DFT results

With DD-r²SCANH, we obtain for Rb3OI [Pm-3m] a theoretical widest gap near the Fermi level of 3.239 eV and a theoretical gap between filled and empty levels of 3.239 eV. With HSE06 hybrid DFT, we obtain for Cd_{Y} (site 2 of 2) in CaY2ZrO6 (calcium yttrium zirconium oxide) [No. 146] (1 in 8) a theoretical widest gap near the Fermi level of 5.258 eV, a theoretical gap between filled and empty levels of 0.000 eV, a net spin moment of the cell of 1 μB and a largest spin moment on one atom of 0.243 μB.